Computed values

hybrid DFT (HSE06) gives the (11-20) surface of Sr2Ca4La in P3m1 (9.7 Å film) (remark: doubtful: it includes the strain energy of another functional's geometry) a surface energy of 0.47 J/m2.

optB88-vdW gives the (101) surface of Mg2Sc2Ir4B in I4/mmm (4.7 Å film) (remark: doubtful: it includes the strain energy of another functional's geometry) a surface energy of 1.67 J/m2.

SevenNet-0 (machine-learned potential) gives a Ta5Mo4Ni(110) slab in P4/mmm, No. 123 (film thickness 4.5 Å) a surface energy of 2.23 J/m2.

DFT (LDA) predicts that a Cu5Zn2Al(100) slab in I4/mmm, No. 139 (film thickness 9.3 Å) (remark: doubtful: it includes the strain energy of another functional's geometry) has a surface energy of 1.78 J/m2.

r2SCAN+rVV10 gives a CuAl4(110) slab in I4/mmm, No. 139 (film thickness 8.0 Å) (remark: doubtful: it includes the strain energy of another functional's geometry) a surface energy of 1.33 J/m2.

vdW-DF3-opt1 predicts that an YScAl2N4(11-20) slab in R3m, No. 160 (film thickness 6.2 Å) (remark: doubtful: it includes the strain energy of another functional's geometry) has a surface energy of 2.28 J/m2.

DFT (PBEsol) gives a Rh2WO6(001) slab in P42/mnm, No. 136 (film thickness 4.5 Å) a surface energy of 2.06 J/m2.

PET-OMat-S (machine-learned potential) gives a Sc2Mn2CSi2(100) slab in I4/mmm, No. 139 (film thickness 5.7 Å) a surface energy of 1.64 J/m2.